When HgZnSeTe (P1) (P1 order with 58% unlike pairs) is calculated with MACE-MPA-0+D3(BJ) (machine-learned potential), the volume is 29 Å³/atom.
When n-butane (C₄H₁₀) ((001) biaxial strain, ε = -2.4%) is calculated with HSE06+D3 (remark: doubtful: two programs disagree under rVV10), the electron effective mass is 2.07 m_e.